InLiO2 (space group #187) by MACE-MPA-0 (machine-learned potential) (remark: without LO-TO splitting) -> top zone-centre optical mode 593 cm⁻¹
SbScS2Te (space group #44) by PET-OMAD-S (machine-learned potential) (remark: without LO-TO splitting) -> top zone-centre optical mode 335 cm⁻¹
cubic Pt3Al, at the lattice parameters of FePt3 by PBEsol (remark: without LO-TO splitting) -> top zone-centre optical mode 233 cm⁻¹
ScInN2 (space group P4/mmm), +1% uniaxial strain along [110] by LDA (remark: without LO-TO splitting) -> top zone-centre optical mode 532 cm⁻¹
spinel In2MgO4 by PBEsol (remark: without LO-TO splitting) -> top zone-centre optical mode 580 cm⁻¹
NaNCO (space group #160) by PBE (remark: without LO-TO splitting) -> top zone-centre optical mode 2243 cm⁻¹
TiN, (001) in-plane biaxial strain of +0.75% by PBEsol (remark: without LO-TO splitting) -> top zone-centre optical mode 545 cm⁻¹
In4B3P7 (space group Cm) by PET-OMat-S+D3(BJ) (machine-learned potential) (remark: without LO-TO splitting) -> top zone-centre optical mode 704 cm⁻¹